DFT results

At the PBEsol level, ZnInGeAs3 (Cm) shows an electronic density of states near the Fermi level (within about 0.4 eV) of 0.074 states/eV per atom.
At the PBEsol level, substitutional Bi on the Ni site in beta1-trinickel silicide (1 out of 24) shows an electronic density of states near the Fermi level (within about 0.4 eV) of 0.593 states/eV per atom.
At the PET-OMAD-S+D3(BJ) (machine-learned potential) level, substitutional Sb on the Te site in Cd4Se3Te (Amm2) (1 out of 4) shows a substitution energy E_sub of 1.51 eV.
According to LDA, CaZn2AlSi (I-4m2) has an electronic density of states near the Fermi level (within about 0.4 eV) of 0.232 states/eV per atom.
At the r²SCAN level, a neutral Te-on-Sc antisite (next to 1 As, 2 Ge and 3 Te) in Sc6GeAs2Te3 (P-1) (36-atom cell) shows an avg. 1NN radial relaxation around the defect (+ outward, − inward) of 0.148 Å and a largest displacement of a host atom of 0.328 Å.
At the r²SCAN level, a neutral vacant P site in Ti6BP2 (P-62m) (27-atom cell, μi = μi(pure element)) shows an E_form of 5.21 eV.
According to r²SCAN, Ti3Mo3Ge2Si (P-62m) has a lattice parameter along the a axis of 6.993 Å, a unit-cell edge length c of 3.273 Å, a density of 7.245 g/cm^3, a nearest-neighbor distance averaged over all atoms of 2.562 Å and a shortest interatomic distance of 2.448 Å.
According to SOGGA, Ca3La4 (I4/mmm) has a computed band gap Eg of 0.00 eV.
At the r²SCAN level, substitutional Cr on the Ni site in trirutile-type nickel tantalate (doped with 12.5% chromium) shows a total spin magnetic moment of the cell of 16 Bohr magnetons and a maximum spin magnetic moment on a single atom of 2.562 Bohr magnetons.
According to PBEsol, the (101) surface of Ag3Te2 (P-421m) (8.3 Å film) has a work function of 5.18 eV.
At the rVV10 level, InGa3Te2Se2 (R3m) shows a computed ε(lowest unoccupied) − ε(highest occupied) of 0.037 eV.
According to PBEsol, a neutral Zn-on-Pt antisite in PtZn3 (Pm-3m) (32-atom cell, Pt-rich) (remark: doubtful) has an E_form of 2.03 eV.
At the PBEsol level, Sc substituting for Ge in Ti5Ge3 (P63/mcm) (1 in 12) shows an electronic density of states near the Fermi level (within about 0.4 eV) of 0.850 states/eV per atom.
According to PBEsol+DMFT, the LaYCo2 (010) surface (Amm2) (6.0 Å thick film) has a largest long-lived d-shell local moment in the paramagnetic state of 0.842 Bohr magnetons, a largest instantaneous d-shell magnetic moment of 1.598 Bohr magnetons and an effective mass enhancement of 1.773.
At the r²SCAN level, the Zr2IrPtSi2 (100) surface (Pmn21) (3.9 Å thick film) shows a nearest-neighbor distance averaged over all atoms of 2.497 Å, a slab thickness between the outermost nuclei of 2.602 Å and a shortest interatomic distance of 2.430 Å.
According to r²SCAN+D3(BJ), an isolated sheet of Nb3SBr7 (P3m1) (thickness of 2 layers) has a cleavage energy of 0.35 J m⁻².
According to PET-OMat-S (machine-learned potential), RuCo4AlSi4 (Amm2) has a bulk modulus B0 of 200 GPa.
At the PBEsol level, PdAu3In2 (C2/m) shows a Debye temperature ΘD from the average sound velocity of 150.5 K.
Measurements on undoped Zr3N4 (cubic Th3P4 type, I-43d) find a band gap of 1.6 eV (direct; spectroscopy combined with theory, soft X-ray spectroscopy). According to HISS, substitutional Sn on the Zr site in c-zirconium(IV) nitride (I-43d) (1 out of 12) has a computed maximum gap around the Fermi energy of 2.402 eV and a computed ε(lowest unoccupied) − ε(highest occupied) of 2.402 eV.
At the vdW-DF level, rock-salt titanium carbide (Fm-3m) shows an electronic density of states near the Fermi level (within about 0.4 eV) of 0.147 states/eV per atom.
According to TM, Cd substituting for Ga in Ta4ZnGaC2 (P-6m2) (1 in 4) (remark: doubtful: it includes the strain energy of another functional's geometry) has a substitution energy E_sub of 0.99 eV.
According to PBEsol, a neutral vacant vanadium site (site 1 of 3) in V5W11 (P4/mmm) (simulation box of 32 atoms) has an electronic density of states near the Fermi level (within about 0.4 eV) of 0.619 states/eV per atom.
According to HSE06, Hg2SiTe4 (I-4) has a computed maximum gap around the Fermi energy of 1.357 eV and a computed ε(lowest unoccupied) − ε(highest occupied) of 1.357 eV.
At the r²SCAN level, substitutional Cl on the S site in a sheet of zirconium disulfide (1 out of 24) (remark: doubtful) shows a work function of 5.12 eV.